First-principles data

## Sr3Ru2S7 (C2/m, monoclinic)
GGA-PBEsol results
average nearest-neighbor distance at the 5-coordinate Ru site: 2.301 Å